compound; symmetry; case; theory; remark; result
m-O₂Zr; -; Bi substitutional on Zr, sublattice concentration 1/16; r²SCAN+D3(BJ)-ATM; -; "M_tot per cell 1 μB; maximum atom-resolved spin moment 0.160 μB"
monoclinic Ga2S3; Cc; Hg substituting for Ga (site 1 of 2), 1 in 16; BEEF-vdW; -; "M_tot per cell 0.981 μB; maximum atom-resolved spin moment 0.279 μB"
CdHg₂SeTe₂; I4̄m2; Bi substitutional on Te, sublattice concentration 1/10; r²SCAN+D4; doubtful; "M_tot per cell 0.500 μB; maximum atom-resolved spin moment 0.102 μB"
rock-salt AlN; -; Cl substitutional on N, 3.7% Cl-doped; r²SCAN; -; "M_tot per cell 2 μB; maximum atom-resolved spin moment 0.262 μB"
Cd₂Mg₂S₃Te; P3m1; P substitutional on Te, sublattice concentration 1/4; vdW-DF-cx; doubtful: the moment doesn't fit the electron count, so bands are partly filled on this k-mesh; "M_tot per cell 0.557 μB; maximum atom-resolved spin moment 0.092 μB"
CsFeF₄ (cesium iron fluoride); P4/nmm; Ba substitutional on Cs (site 2 of 2), sublattice concentration 1/4; PBEsol+U; not the ground state; "M_tot per cell 19 μB; maximum atom-resolved spin moment 3.838 μB"
Rb2NaAlH6; Fm-3m; Ge substituting for Al, 1 in 4; r²SCAN; doubtful; "M_tot per cell 0.481 μB; maximum atom-resolved spin moment 0.054 μB"
As₂Ge₂Te₅; P3̄m1; Ir substitutional on Ge, sublattice concentration 1/8; r²SCAN+rVV10; doubtful: the moment doesn't fit the electron count, so bands are partly filled on this k-mesh; "M_tot per cell 0.554 μB; maximum atom-resolved spin moment 0.086 μB"
SrSn₂Se₃ (strontium tin selenide); P3̄m1; As substitutional on Se (next to 6 Sn), sublattice concentration 1/12; GGA-PBEsol; doubtful: the moment doesn't fit the electron count, so bands are partly filled on this k-mesh; "M_tot per cell 0.610 μB; maximum atom-resolved spin moment 0.055 μB"
F₃K₃MoO₃; R3; Ta substitutional on Mo, 25% Ta-doped; r²SCAN+rVV10; -; "M_tot per cell 1 μB; maximum atom-resolved spin moment 0.333 μB"
Ca2HfO4; Pbam; Bi substituting for Hf, 1 in 4; r²SCAN+D3(BJ); doubtful; "M_tot per cell 0.500 μB; maximum atom-resolved spin moment 0.101 μB"
BaCrO₆Se; C2; neutral Cu in an interstitial position, 27-atom supercell; GGA-PBEsol; -; "M_tot per cell 6.999 μB; maximum atom-resolved spin moment 2.444 μB"
WMoSe₄ (tungsten molybdenum selenide); P6̄m2; Ga substitutional on W, sublattice concentration 1/4; r²SCAN; doubtful; "M_tot per cell 0.192 μB; maximum atom-resolved spin moment 0.021 μB"
monoclinic Ga₂Se₃; -; Cu substitutional on Ga (site 2 of 2), sublattice concentration 1/12; HSE; doubtful; "M_tot per cell 0.500 μB; maximum atom-resolved spin moment 0.370 μB"
Ta2VO6; C2/m; neutral O vacancy (next to 1 Ta), 36-atom cell; GGA-PBEsol; -; "M_tot per cell 11.93 μB; maximum atom-resolved spin moment 2.145 μB"
TiMnCoGe (titanium manganese cobalt germanide); F4̄3m; Ga substitutional on Ge, sublattice concentration 1/8; GGA-PBEsol; doubtful: the moment doesn't fit the electron count, so bands are partly filled on this k-mesh; "M_tot per cell 0.571 μB; maximum atom-resolved spin moment 0.060 μB"
Al2SiO5; Pnnm; Ga substituting for Si, 1 in 4; r²SCAN; -; "M_tot per cell 1 μB; maximum atom-resolved spin moment 0.550 μB"
MnZn3Te4; P-42m; Bi substituting for Te, 1 in 16; MS1; -; "M_tot per cell 0.931 μB; maximum atom-resolved spin moment 4.309 μB"
AuClI₂Rb₄; P2/m; S substitutional on Cl, sublattice concentration 1/4; WC; -; "M_tot per cell 1 μB; maximum atom-resolved spin moment 0.867 μB"
Sc₂GaAlN₄ (scandium gallium aluminum nitride); I4̄; neutral missing Al atom, 32-atom supercell; HSE; doubtful: the k-mesh, or the interpolation on it, may be too coarse; "M_tot per cell 0.500 μB; maximum atom-resolved spin moment 0.093 μB"
scheelite-type CaMoO4; I41/a; Lu substituting for Ca, 1 in 8; DD-RSH-CAM; -; M_tot per cell 1 μB
Al₈As₃PSb₄; Pm; neutral missing Sb atom (site 4 of 4), 32-atom supercell; SOGGA; doubtful; "M_tot per cell 0.055 μB; maximum atom-resolved spin moment 0.004 μB"
orthorhombic FeSi₂; -; Be substitutional on Si (site 2 of 2), sublattice concentration 1/16; r²SCAN+rVV10; -; "M_tot per cell 1.967 μB; maximum atom-resolved spin moment 1.256 μB"
BaF₅ISn₂; Pmma; S substitutional on F (site 3 of 3), sublattice concentration 1/20; r²SCAN; doubtful; M_tot per cell 1 μB
CaHfSiO5; C2/c; Bi substituting for Si, 1 in 4; r²SCAN; -; "M_tot per cell 1 μB; maximum atom-resolved spin moment 0.264 μB"
In₃GaN₄ (indium gallium nitride); P4̄m2; Pb substitutional on Ga, sublattice concentration 1/8; r²SCAN; doubtful: the moment doesn't fit the electron count, so bands are partly filled on this k-mesh; "M_tot per cell 0.750 μB; maximum atom-resolved spin moment 0.107 μB"
La₃MoO₆ (lanthanum molybdenum oxide); R3̄; neutral missing Mo atom (site 1 of 2), 40-atom supercell; r²SCAN+D3(BJ); not the ground state; "M_tot per cell 6 μB; maximum atom-resolved spin moment 1.718 μB"
InSiTe₃; -; Ga substitutional on Si in a sheet, sublattice concentration 1/6; r²SCAN+rVV10; -; "M_tot per cell 1 μB; maximum atom-resolved spin moment 0.048 μB"
BiN₉ (bismuth nitride); P1̄; neutral missing N atom (site 9 of 9), 40-atom supercell; r²SCAN+D3(BJ); -; "M_tot per cell 1 μB; maximum atom-resolved spin moment 0.179 μB"
SSeSn; -; Bi substitutional on S in a sheet, sublattice concentration 1/12; MVS; -; "M_tot per cell 1 μB; maximum atom-resolved spin moment 0.363 μB"
tausonite (O₃SrTi); -; Zr substitutional on Sr, 25% Zr-doped; DFT-LDA; doubtful: the moment doesn't fit the electron count, so bands are partly filled on this k-mesh; "M_tot per cell 1.056 μB; maximum atom-resolved spin moment 0.219 μB"
chalcopyrite AgGaS₂; I4̄2d; Pt substitutional on Ag, 12.5% Pt-doped; AM05; doubtful: the moment doesn't fit the electron count, so bands are partly filled on this k-mesh; "M_tot per cell 0.852 μB; maximum atom-resolved spin moment 0.400 μB"